First-principles data

At the LAK on r2SCAN geometries level, an In atom (bonded to 5 O; 3.73 Å from the defect) at an O vacancy with one H 3.1 Å away (charge -1; as H on metal; the missing O was bonded to 4 In; the metals nearest to the vacant site are In at 1.7 Å, In at 1.9 Å, In at 2.2 Å, In at 3.1 Å and In at 3.7 Å) in amorphous indium gallium zinc oxide with an atomic ratio of In:Ga:Zn = 10:1:1 (remark: such values missed their lab check, which had only other elements; a learned potential made the glass; it may ionize in a larger cell; metals trap two of the electrons, and in HSE06 such forms are almost never as stable as charge +1) shows a ¹¹⁵In NMR quadrupolar coupling parameter C_Q of -98 MHz.
According to HSE06 on r2SCAN geometries, an In atom (bonded to 6 O; 3.71 Å from the defect) at an O vacancy with one H 2.3 Å away (charge -1; as H on metal; the missing O was bonded to 3 In and 1 Ga; the metals nearest to the vacant site are Ga at 1.8 Å, In at 2.1 Å, In at 2.3 Å, In at 2.7 Å and Zn at 3.0 Å) in amorphous indium gallium zinc oxide with an atomic ratio of In:Ga:Zn = 3:1:2 (remark: such values missed their lab check, which had only other elements; a learned potential made the glass; the structure isn't a minimum in HSE06; it may ionize in a larger cell; metals trap two of the electrons, and in HSE06 such forms are almost never as stable as charge +1) has a ¹¹⁵In NMR quadrupolar coupling parameter C_Q of 166 MHz.